Simulation summary

With HSE06, we obtain for the Fe interstitial in beta-silicon nitride (P6₃/m) (charge -2, spin 1, about Cs symmetry, nucleus: Si with 4 N at 1.71 to 1.79 Å and 1 Fe at 2.35 Å, 2.35 Å from the atom with the most spin) (remark: the isotropic part lacks core polarization) a ²⁹Si A-tensor principal component of least magnitude of 4.38 MHz, a ²⁹Si A-tensor principal component of second-largest magnitude of 5.38 MHz and a ²⁹Si HF tensor principal value Aii (largest in magnitude) of 5.87 MHz.
Calculations on the H–Fe complex (Hᵢ–Feᵢ) in diamond cubic silicon (Fd3̄m) (charge +1, spin 1, about Cs symmetry, nucleus: Si with 4 Si at 2.34 to 2.36 Å and 1 H at 2.41 Å, 4.63 Å from the atom with the most spin) with HSE06 (remark: the isotropic part lacks core polarization) yield a ²⁹Si A-tensor principal component of least magnitude of 14.6 MHz, a ²⁹Si A-tensor principal component of second-largest magnitude of 15.3 MHz and a ²⁹Si HF tensor principal value Aii (largest in magnitude) of 16.7 MHz.
With HSE06, we obtain for Pb on Si's site in alpha-quartz SiO2 (P3221) (charge +1, spin 1/2, about C1 symmetry, nucleus: Si with 4 O at 1.58 to 1.70 Å, 1.7 Å from the atom with the most spin) (remark: HSE06, which gave the structure, may spread the hole too far; the isotropic part lacks core polarization) a ²⁹Si A-tensor principal component of least magnitude of 30.1 MHz, a ²⁹Si A-tensor principal component of second-largest magnitude of 31.3 MHz and a ²⁹Si HF tensor principal value Aii (largest in magnitude) of 32.8 MHz.
Calculations on the B–B complex (B_C–B_C) in 4H-silicon carbide (4H polytype, charge +1, spin 1/2, on the quasi-cubic site of C and the quasi-cubic site of C, about C1 symmetry, nucleus: Si with 3 C at 1.88 to 1.89 Å and 1 B at 1.97 Å, 1.97 Å from the atom with the most spin) with HSE06 (remark: probably depends on the cell's size; the isotropic part lacks core polarization) yield a ²⁹Si A-tensor principal component of least magnitude of 1.37 MHz, a ²⁹Si A-tensor principal component of second-largest magnitude of 21.5 MHz and a ²⁹Si HF tensor principal value Aii (largest in magnitude) of 22.3 MHz.